Calculated properties

compound, symmetry, system, functional, remark, electron work function [eV], experimental value
hexagonal CuAl, P6̄m2, "(112̄0) surface plane, 12.4 Å film", DFT (PBEsol), -, 4.20, -
tetragonal LuNi₂B₂C (lutetium nickel borocarbide), I4/mmm, "(100) surface plane, 3.4 Å film", r2SCAN meta-GGA, -, 4.61, -
monoclinic BiSb (bismuth antimonide), P2/c, "(001) surface plane, 9.6 Å film", DFT (PBE), -, 4.19, -
PdAu3, I4/mmm, "(100) surface, 6.1 Å film", r2SCAN meta-GGA, -, 5.13, -
InSb₃Te₆, -, "phosphorus-on-tellurium substitution (site 5 of 6) in a sheet, 8.33% P", DFT (PBEsol), doubtful, 5.01, -
tetragonal AlV, P4/mmm, "(110) surface plane, 3.8 Å film", DFT (PBEsol), -, 4.38, -
tetragonal Sn₂AgLi₂, I4₁/amd, "(001) surface plane, 14.9 Å film", PBE+D3(BJ), -, 3.89, -
orthorhombic NiFeB₂, Pmn2₁, "(100) surface plane, 9.2 Å film", RPBE, doubtful, 4.80, -
FeB-type HfSi, Pnma, "(100) surface, 13.8 Å film", r2SCAN meta-GGA, -, 2.67, -
monoclinic Cu₂Pd₅, C2/m, "(100) surface plane, 16.4 Å film", DFT-LDA, -, 5.22, -
MnCo, P-6m2, "(11-20) surface, 4.9 Å film", DFT-LDA, doubtful, 4.18, -
orthorhombic Ni₃Mo, Pmmn, "(100) surface plane, 6.2 Å film", DFT (PBE), -, 4.93, -
trigonal Al₂W₃TiC₂, P3m1, "(112̄0) surface plane, 4.5 Å film", DFT (PBEsol), -, 3.93, -
cubic PbCdNa₂, F4̄3m, "(110) surface plane, 8.0 Å film", DFT (PBE), -, 3.03, -
Zr2AlC MAX phase, P63/mmc, "(11-20) surface, 4.9 Å film", r2SCAN meta-GGA, -, 3.43, -
rhombohedral In (indium), R3̄m, "(0001) surface plane, 9.8 Å film", DFT (PBE), -, 3.98, In (phase not stated): work function = 4.12 eV (polycrystal or average over low-index faces)